Computed values

[HSE06 ΔSCF on r2SCAN+rVV10 geometries] hydroxyl-covered monoclinic HfO₂(-111) with OH densities of 2.3 nm⁻² (terminal) and 2.3 nm⁻² (bridging), surface Hf atom (bonded to 6 O, and to N of the adsorbate; 1.5 Å below the adsorbate-free surface's top heavy atom) beside intact adsorbed ZrCp(NMe2)3, adsorbate coverage of 0.76 per nm² (remark: its lab check passed, but had no case like this; its calibration, in a metal, may not carry over; less sure for a transition metal in a compound): core-level Hf 4f7/2 binding energy (from the vacuum level of the adsorbate-free surface, calibrated to one measured line) = 21.43 eV